{"compound": "DyLi3Sb2", "space_group": "P-3m1", "system": "Zr_Dy", "method": "r2SCAN with HSE06 band edges", "remark": "4f levels left out", "donor level (+/0) above E_v [eV]": 0.01, "donor level (+/0) below E_c [eV]": 0.11}
{"compound": "(0 1 1) phosphorus heptabromide surface", "space_group": "Pnma", "system": "Br-terminated, with 2 Br beneath", "method": "r2SCAN+rVV10", "occupied surface-state energy relative to the VBM [eV]": 0.18, "direction-averaged surface stress (tensile positive) [N/m]": 0.0}
{"compound": "alpha-aluminum oxide", "system": "Zn_Al", "method": "r2SCAN with HSE06 band edges", "remark": "further charges may be stable", "no. of unpaired electrons for defect charge 0": 1, "no. of unpaired electrons for defect charge -1": 0.00}
{"compound": "TlSe-type InGaSe2", "space_group": "I4/mcm", "system": "neutral In vacancy, In-rich", "method": "r2SCAN+rVV10", "remark": "Another defect let the crystal relax to a form that is 35 meV per atom lower, so the crystal is unstable at 0 K, and these numbers are for the undistorted form", "ΔE_f [eV]": 0.3}
{"compound": "MgHg3S4", "space_group": "P-43m", "system": "La on Hg's site, in the growth that favours it most", "method": "r2SCAN+rVV10 with HSE06 band edges", "energy of defect formation with the Fermi level at the gap centre [eV]": 0.78}
{"compound": "Cu2Zn0.25Mg0.75SiS4", "space_group": "Pmn2_1", "system": "random-alloy phase", "method": "r2SCAN", "mixing enthalpy ΔH_mix [meV/atom]": 0.8, "ΔH_mix/[x(1 − x)] [eV per shared site]": 0.034, "crystallographic density D_x [g/cc]": 3.58, "volume in excess of the Vegard's law prediction [%]": 0.0}
{"compound": "(1 1 1) cubic Laves phase Rh2La surface", "system": "terminated by a half-occupied layer of Rh, with La beneath", "method": "r2SCAN", "direction-averaged surface stress (tensile positive) [N/m]": 2.7}
{"compound": "Ca(SCN)2", "space_group": "C2/c", "system": "La on Ca's site", "method": "HSE06", "transition level (+/−) above E_v [eV]": 3.48, "transition level (+/−) below E_c [eV]": 1.12}